Calculated properties

Task: estimate the rev-vdW-DF2 result for Mo((CH3)3CN)2(N(CH3)2)2 adsorbed on Mo(321) precovered with 5.4 Si per nm² (surface cell area 1.67 nm²) (remark: this method missed its lab check on clean surfaces).
Answer: adsorption energy (negative if bound) -2.89 eV

Q: What does RPBE//rev-vdW-DF2 give for BH3 on the (10-15) surface of ruthenium precovered with 11.8 boron atoms per nm² (surface cell area 1.35 nm²) (remark: the same calculation in rev-vdW-DF2 missed its lab check on clean surfaces)?
A: The adsorption energy (negative if bound) is -2.12 eV and the change in adsorption energy from the clean surface (positive if weaker) is 0.14 eV.

Q: What does r2SCAN+rVV10//rev-vdW-DF2 give for Rh(hfac)(CO)2 adsorbed on Rh(111) precovered with 5.7 CO per nm² (1.57 nm² cell, hfac: hexafluoroacetylacetonate) (remark: the same calculation in rev-vdW-DF2 missed its lab check on clean surfaces; the slab's lower magnetic state isn't used)?
A: The adsorption energy (negative if bound) is -3.52 eV and the change in adsorption energy from the clean surface (positive if weaker) is 0.74 eV.